First-principles data

Within DFT-r2SCAN, LaNiP in P63/mmc is found to have a ρ$_{ph}$(300 K) along the most conductive axis of 49.79 μΩ-cm.
InTi$_4$C$_2$S in P$\bar{6}$m2, hexagonal was studied in DFT-PBEsol, where its ρ$_{ph}$(300 K) along the most conductive axis equals 13.79 μΩ-cm, its ratio of the largest to the smallest principal resistivity equals 2.39, its resistivity due to phonon scattering at 77 K, calculated with Ziman's formula equals 1.39 μΩ-cm, its temperature coefficient of the phonon-limited resistivity at 300 K equals 0.44 % per K, its Drude relaxation time at 300 K equals 33.5 fs and its Drude plasma frequency ω$_p$ from PBEsol equals 2.92 eV.
D023 Ag$_3$Mg was studied in DFT-PBEsol, where its ρ$_{ph}$(300 K) along the most conductive axis equals 3.02 μΩ-cm, its ratio of the largest to the smallest principal resistivity equals 1.77 and its 300 K nanowire resistivity for a square cross section 8 nm on a side equals 13.7 μΩ-cm.
Within DFT-PBEsol, Co$_2$YB$_2$ in I4/mmm, tetragonal is found to have a ρ$_{ph}$(300 K) along the most conductive axis of 8.10 μΩ-cm, a ratio of the largest to the smallest principal resistivity of 1.76, a resistivity due to phonon scattering at 77 K, calculated with Ziman's formula of 1.02 μΩ-cm, a temperature coefficient of the phonon-limited resistivity at 300 K of 0.435 % per K, a Drude relaxation time at 300 K of 21.9 fs and a Drude plasma frequency ω$_p$ from PBEsol of 4.43 eV.
BiMg$_7$ in P$\bar{6}$m2, hexagonal was studied in DFT-r2SCAN, where its ρ$_{ph}$(300 K) along the most conductive axis equals 17.03 μΩ-cm.
Within DFT-PBEsol, SnCdNi$_3$S$_2$ in R$\bar{3}$m, rhombohedral is found to have a ρ$_{ph}$(300 K) along the most conductive axis of 29.69 μΩ-cm, a ratio of the largest to the smallest principal resistivity of 2.54, a resistivity due to phonon scattering at 77 K, calculated with Ziman's formula of 5.84 μΩ-cm, a temperature coefficient of the phonon-limited resistivity at 300 K of 0.373 % per K, a Drude relaxation time at 300 K of 24.1 fs and a Drude plasma frequency ω$_p$ from PBEsol of 2.34 eV.
In$_5$YbK in P4/mmm, tetragonal was studied in DFT-PBEsol, where its ρ$_{ph}$(300 K) along the most conductive axis equals 17.71 μΩ-cm, its ratio of the largest to the smallest principal resistivity equals 14.25, its resistivity due to phonon scattering at 77 K, calculated with Ziman's formula equals 5.85 μΩ-cm, its temperature coefficient of the phonon-limited resistivity at 300 K equals 0.34 % per K, its Drude relaxation time at 300 K equals 8.1 fs and its Drude plasma frequency ω$_p$ from PBEsol equals 4.84 eV.
Within DFT-PBEsol, NiZrP in P6$_3$/mmc, hexagonal is found to have a ρ$_{ph}$(300 K) along the most conductive axis of 31.60 μΩ-cm, a ratio of the largest to the smallest principal resistivity of 1.29, a resistivity due to phonon scattering at 77 K, calculated with Ziman's formula of 4.61 μΩ-cm, a temperature coefficient of the phonon-limited resistivity at 300 K of 0.38 % per K, a Drude relaxation time at 300 K of 7.7 fs and a Drude plasma frequency ω$_p$ from PBEsol of 4.14 eV.
AlPtRhLi in F$\bar{4}$3m, cubic was studied in DFT-PBEsol, where its ρ$_{ph}$(300 K) along the most conductive axis equals 2.90 μΩ-cm, its ratio of the largest to the smallest principal resistivity equals 1.00, its resistivity due to phonon scattering at 77 K, calculated with Ziman's formula equals 0.41 μΩ-cm, its temperature coefficient of the phonon-limited resistivity at 300 K equals 0.38 % per K, its Drude relaxation time at 300 K equals 38.4 fs and its Drude plasma frequency ω$_p$ from PBEsol equals 6.63 eV.
NaLi2S in P-3m1 was studied in DFT-PBEsol, where its ρ$_{ph}$(300 K) along the most conductive axis equals 26.24 μΩ-cm, its ratio of the largest to the smallest principal resistivity equals 58.59, its resistivity due to phonon scattering at 77 K, calculated with Ziman's formula equals 7.99 μΩ-cm, its temperature coefficient of the phonon-limited resistivity at 300 K equals 0.35 % per K, its Drude relaxation time at 300 K equals 14.8 fs and its Drude plasma frequency ω$_p$ from PBEsol equals 2.91 eV.
Cd$_2$Ca in Imma, orthorhombic was studied in DFT-PBEsol, where its ρ$_{ph}$(300 K) along the most conductive axis equals 15.93 μΩ-cm, its ratio of the largest to the smallest principal resistivity equals 1.59, its resistivity due to phonon scattering at 77 K, calculated with Ziman's formula equals 4.46 μΩ-cm, its temperature coefficient of the phonon-limited resistivity at 300 K equals 0.343 % per K, its Drude relaxation time at 300 K equals 9.3 fs and its Drude plasma frequency ω$_p$ from PBEsol equals 5.02 eV.
Within DFT-PBEsol, SnInPt in F$\bar{4}$3m, cubic is found to have a ρ$_{ph}$(300 K) along the most conductive axis of 7.80 μΩ-cm, a ratio of the largest to the smallest principal resistivity of 1.00, a resistivity due to phonon scattering at 77 K, calculated with Ziman's formula of 1.51 μΩ-cm, a temperature coefficient of the phonon-limited resistivity at 300 K of 0.35 % per K, a Drude relaxation time at 300 K of 14.2 fs and a Drude plasma frequency ω$_p$ from PBEsol of 6.63 eV.
CuNiCaP$_2$ in I$\bar{4}$m2, tetragonal was studied in DFT-PBEsol, where its ρ$_{ph}$(300 K) along the most conductive axis equals 10.48 μΩ-cm, its ratio of the largest to the smallest principal resistivity equals 1.27, its resistivity due to phonon scattering at 77 K, calculated with Ziman's formula equals 1.52 μΩ-cm, its temperature coefficient of the phonon-limited resistivity at 300 K equals 0.39 % per K, its Drude relaxation time at 300 K equals 21.6 fs and its Drude plasma frequency ω$_p$ from PBEsol equals 4.31 eV.
Ba2Hg in I4/mmm was studied in DFT-r2SCAN, where its ρ$_{ph}$(300 K) along the most conductive axis equals 36.88 μΩ-cm, its ratio of the largest to the smallest principal resistivity equals 1.22, its phonon contribution to the resistivity at 77 K (Ziman formula, r2SCAN meta-GGA) equals 9.29 μΩ-cm, its phonon-limited (1/ρ)(dρ/dT) at T = 300 K from r2SCAN equals 0.337 % per K, its τ$_{Drude}$ (300 K, r2SCAN) equals 9.9 fs and its Drude plasma frequency calculated with r2SCAN equals 3.56 eV.
Within DFT-PBEsol, Ru$_2$LaGe$_2$ in I4/mmm, tetragonal is found to have a ρ$_{ph}$(300 K) along the most conductive axis of 9.84 μΩ-cm, a ratio of the largest to the smallest principal resistivity of 2.94, a resistivity due to phonon scattering at 77 K, calculated with Ziman's formula of 2.99 μΩ-cm, a temperature coefficient of the phonon-limited resistivity at 300 K of 0.36 % per K, a Drude relaxation time at 300 K of 16.5 fs and a Drude plasma frequency ω$_p$ from PBEsol of 4.11 eV.
Within DFT-PBEsol, CaIr2Ge2 in I4/mmm is found to have a ρ$_{ph}$(300 K) along the most conductive axis of 10.92 μΩ-cm, a ratio of the largest to the smallest principal resistivity of 1.88, a resistivity due to phonon scattering at 77 K, calculated with Ziman's formula of 2.70 μΩ-cm, a temperature coefficient of the phonon-limited resistivity at 300 K of 0.36 % per K, a Drude relaxation time at 300 K of 16.8 fs and a Drude plasma frequency ω$_p$ from PBEsol of 4.28 eV.
Within DFT-PBEsol, FeSi-type ZrSb is found to have a ρ$_{ph}$(300 K) along the most conductive axis of 20.10 μΩ-cm, a ratio of the largest to the smallest principal resistivity of 1.00, a resistivity due to phonon scattering at 77 K, calculated with Ziman's formula of 3.04 μΩ-cm, a temperature coefficient of the phonon-limited resistivity at 300 K of 0.36 % per K, a Drude relaxation time at 300 K of 16.9 fs and a Drude plasma frequency ω$_p$ from PBEsol of 3.80 eV.
SrPdP in P63/mmc was studied in DFT-PBEsol, where its ρ$_{ph}$(300 K) along the most conductive axis equals 19.29 μΩ-cm, its ratio of the largest to the smallest principal resistivity equals 23.42, its resistivity due to phonon scattering at 77 K, calculated with Ziman's formula equals 4.86 μΩ-cm, its temperature coefficient of the phonon-limited resistivity at 300 K equals 0.36 % per K, its Drude relaxation time at 300 K equals 7.5 fs and its Drude plasma frequency ω$_p$ from PBEsol equals 4.80 eV.
IrW$_2$N in P$\bar{6}$m2, hexagonal was studied in DFT-PBEsol, where its ρ$_{ph}$(300 K) along the most conductive axis equals 13.72 μΩ-cm, its ratio of the largest to the smallest principal resistivity equals 1.50 and its 300 K nanowire resistivity for a square cross section 8 nm on a side equals 18.3 μΩ-cm.
AcI in P6$_3$/mmc, hexagonal was studied in DFT-r2SCAN, where its ρ$_{ph}$(300 K) along the most conductive axis equals 20.13 μΩ-cm, its ratio of the largest to the smallest principal resistivity equals 9.51, its phonon contribution to the resistivity at 77 K (Ziman formula, r2SCAN meta-GGA) equals 6.44 μΩ-cm, its phonon-limited (1/ρ)(dρ/dT) at T = 300 K from r2SCAN equals 0.34 % per K, its τ$_{Drude}$ (300 K, r2SCAN) equals 20.7 fs and its Drude plasma frequency calculated with r2SCAN equals 2.87 eV.
Within DFT-r2SCAN, SnAs3 in R-3m is found to have a ρ$_{ph}$(300 K) along the most conductive axis of 20.86 μΩ-cm.
Within DFT-r2SCAN, Ni$_2$RaGe in P6$_3$/mmc, hexagonal is found to have a ρ$_{ph}$(300 K) along the most conductive axis of 16.60 μΩ-cm, a ratio of the largest to the smallest principal resistivity of 11.56, a phonon contribution to the resistivity at 77 K (Ziman formula, r2SCAN meta-GGA) of 4.59 μΩ-cm, a phonon-limited (1/ρ)(dρ/dT) at T = 300 K from r2SCAN of 0.35 % per K, a τ$_{Drude}$ (300 K, r2SCAN) of 8.7 fs and a Drude plasma frequency calculated with r2SCAN of 4.85 eV.
Sn$_2$Pt$_3$Li in P$\bar{3}$m1, trigonal was studied in DFT-r2SCAN, where its ρ$_{ph}$(300 K) along the most conductive axis equals 9.21 μΩ-cm.
Within DFT-PBEsol, VSi in P213 is found to have a ρ$_{ph}$(300 K) along the most conductive axis of 27.10 μΩ-cm, a ratio of the largest to the smallest principal resistivity of 1.00 and a 300 K nanowire resistivity for a square cross section 8 nm on a side of 48.0 μΩ-cm.